Simulation summary

1T-TiS2 in P-3m1 | r2SCAN+rVV10 | enthalpy of formation -1.51 eV atom⁻¹; vs experiment: formation enthalpy = -1.385 eV/atom (298.15 K)
Au2CrMn in I-4m2, no. 119 | r2SCAN | enthalpy of formation -0.24 eV atom⁻¹
F7Fe5O3 in C2, no. 5 | r2SCAN+U | enthalpy of formation -2.25 eV atom⁻¹
FeGe3Sr in I4mm, no. 107 | r2SCAN | enthalpy of formation -0.22 eV atom⁻¹
C4LaSr in C2/m, no. 12 | r2SCAN | enthalpy of formation -0.21 eV atom⁻¹
Pd4Ti3 in I4/mmm, no. 139 | r2SCAN | enthalpy of formation -0.58 eV atom⁻¹
Al8Bi3Sr14 in R-3, no. 148 | r2SCAN | enthalpy of formation -0.53 eV atom⁻¹
Al6CuMn5 in Cmmm, no. 65 | r2SCAN | enthalpy of formation -0.30 eV atom⁻¹
Ba5N3Rh3 in P-62m, no. 189 | r2SCAN | enthalpy of formation -0.55 eV atom⁻¹
GaNi6Sn in P4/mmm, no. 123 | r2SCAN | enthalpy of formation -0.20 eV atom⁻¹
Sr2Rh4PtSn3 in P-4m2 | r2SCAN | enthalpy of formation -0.61 eV atom⁻¹
Ce2Rh3Be in R-3m | r2SCAN | enthalpy of formation -0.76 eV atom⁻¹